{"compound": "TaNbAu3", "space_group": "Cmcm", "method": "HSE06", "computed band gap [eV]": 0.00}
{"compound": "BaCuAlSi2", "space_group": "I-4m2, #119", "system": "under uniaxial strain of +1.6% in the [001] direction", "method": "LDA", "DOS within ~0.2 eV of EF [states/eV per atom]": 0.270, "energy relative to the unstrained structure [meV atom⁻¹]": 1.814, "uniaxial stress σ (positive in tension) [GPa]": 1.506}
{"compound": "AuGeSb", "space_group": "P213, #198", "system": "same cell size and shape as AuSnSb", "method": "BLYP", "DOS within ~0.4 eV of EF [states/eV per atom]": 0.491}
{"compound": "B2NP", "space_group": "P3m1, #156", "system": "-1.5% biaxial strain parallel to (11-20)", "method": "PBEsol", "average volume per atom [Å3/atom]": 8.5}
{"compound": "CsCd4P2As", "space_group": "P4/mmm, #123", "system": "same cell size and shape as CsMg4P2As", "method": "PBEsol", "frequency of the lowest Γ-point optical mode (negative values denote imaginary frequencies) [1/cm]": 40.74}
{"compound": "Cs2LaAgI6", "space_group": "P-3m1", "method": "WC", "computed Eg (direct) [eV]": 2.495}
{"compound": "InGaPAs", "space_group": "Pmm2", "system": "-2.4% uniaxial strain along [001]", "method": "HSE06", "computed band gap [eV]": 1.21}
{"compound": "CsRb2Au3Sb2", "space_group": "R-3m, #166", "system": "same cell size and shape as CsRb2Au3As2", "method": "SCAN", "computed Eg (direct) [eV]": 1.187}
{"compound": "KCoSe2", "space_group": "R3m, #160", "method": "PBEsol", "average volume per atom [Å3/atom]": 20.6}
{"compound": "Nb6IrPt", "space_group": "Pm-3, #200", "method": "vdW-DF2", "remark": "doubtful: it includes the strain energy of another functional's geometry", "enthalpy of formation [eV/atom]": -0.32}
{"compound": "Fe5Ga", "space_group": "C2/m, #12", "system": "under uniaxial strain of +0.8% in the [010] direction", "method": "HSE06", "DOS within ~0.2 eV of EF [states/eV per atom]": 0.355, "spin polarization P close to the Fermi level [%]": -37.06, "largest on-site spin moment [Bohr magnetons]": 3.073, "energy relative to the unstrained structure [meV atom⁻¹]": 0.606, "uniaxial stress σ (positive in tension) [GPa]": 1.776}
{"compound": "Sc4AsTe3", "space_group": "Cmmm, #65", "method": "PBEsol", "theoretical density [g/cm3]": 5.651, "average nearest-neighbor distance [Å]": 2.761, "unit cell dimension a [Å]": 8.166, "b lattice parameter [Å]": 11.46, "cell length c [Å]": 4.005, "average nearest-neighbor distance at the 6-coordinate Sc site [Å]": 2.868}
{"compound": "YLuPdZnO6", "space_group": "R3, #146", "method": "PBEsol", "average volume per atom [Å3/atom]": 11.6}
{"compound": "AgTlSiSe4", "space_group": "I-4, #82", "method": "r²SCAN", "remark": "without LO-TO splitting", "ω_max(Γ) [1/cm]": 404}
{"compound": "RhAsSe", "space_group": "P213", "method": "r²SCAN+D3(BJ)-ATM", "average volume per atom [Å3/atom]": 17.5}
{"compound": "4H-ZnS", "space_group": "P63mc, #186", "system": "under uniaxial strain of +1% in the [0001] direction", "method": "r²SCAN", "energy relative to the unstrained structure [meV atom⁻¹]": 0.675, "uniaxial stress σ (positive in tension) [GPa]": 1.279}